Computed values

Crystal, Space group, System, Functional, Remark, Result
Pb₄S₃Te(100) surface, "C2/m, monoclinic", 21.3 Å thick, MACE-MPA-0 (machine-learned potential), -, surface energy 0.26 J/m²
FeSbO4, Cmmm, "neutral O vacancy (next to 2 Fe and 1 Sb), 24-atom cell, from the pure elements", DFT (PBEsol), doubtful, E_f 2.66 eV
Cu₂Co, "C2/m, monoclinic", -, DFT (PBEsol), -, cell length a 12.98 angstrom; b-axis length 2.470 angstrom; lattice parameter c 4.368 angstrom; crystal density 9.352 g/cm3; mean NN distance 2.438 angstrom; β (conventional cell) 109.4 deg
TaNbN, P3m1, "(11-20) surface, 6.2 Å film", DFT (PBEsol), -, surface energy 3.02 J/m²
TeO2, P43212, "(001) surface, 5.6 Å film", PBE+D3, doubtful: it includes the strain energy of another functional's geometry, surface energy 1.03 J/m²
Zn₂SrAsSb(112̄0) surface, "P3m1, trigonal", 6.5 Å thick, DFT (PBEsol), -, mean NN distance 2.637 angstrom; separation of the film's two opposite outermost atomic planes 4.936 angstrom; minimum distance between any two atoms 2.452 angstrom
WTaSSe₃, "P3m1, trigonal", "neutral Ta vacancy defect (VTa), 24-atom supercell", PBE+D3(BJ), -, density of states N(E) averaged over approximately EF ± 0.4 eV 0.242 states/eV per atom
CsCl-type CuY(110) surface, -, 14.7 Å thick, DFT (PBEsol), -, density of states N(E) averaged over approximately EF ± 0.2 eV 0.764 states/eV per atom
ZnBaPF(100) surface, "P4/nmm, tetragonal", 8.3 Å thick, vdW-DF2, -, surface energy 0.70 J/m²
PbCs₂Cl₆, "I4/mmm, tetragonal", -, DFT (PBEsol), doubtful, direction-averaged hole mass mh (harmonic mean) 1.681 m_e
rock salt HfN(110) surface, "Fm3̄m, cubic", 9.6 Å thick, DFT (PBE), -, mean NN distance 2.207 angstrom; separation of the film's two opposite outermost atomic planes 7.898 angstrom; minimum distance between any two atoms 2.148 angstrom
B20 MnSi(001) surface, -, 6.8 Å thick, DFT (PBE), -, density of states N(E) averaged over approximately EF ± 0.2 eV 0.591 states/eV per atom; spin polarization ratio near the Fermi energy -33.78 %; largest single-site spin moment (m_max) 2.721 Bohr magnetons
NbC, -, "film, in (001) orientation,, ~9 Å thick, outermost Nb replaced by Hf", PW91, -, vacuum work function 3.54 eV
Mg₆S₂Se₃Te, "P3m1, trigonal", "neutral Mg vacancy defect (VMg) (next to 3 Se and 1 Te), 48-site supercell, all Δμ = 0 relative to the elemental phases", DFT (PBEsol), -, E_f 4.33 eV
Hf2Si3C5, P3m1, "B substituting for C (site 5 of 5), 1 in 15", AM05, doubtful: it includes the strain energy of another functional's geometry, substitution energy 1.50 eV
AlInAsP, "Pmm2, orthorhombic", "neutral Al antisite on the As site (AlAs), 32-atom supercell", DFT (PBEsol), doubtful, net spin magnetic moment per cell 0.217 Bohr magnetons; largest single-site spin moment (m_max) 0.017 Bohr magnetons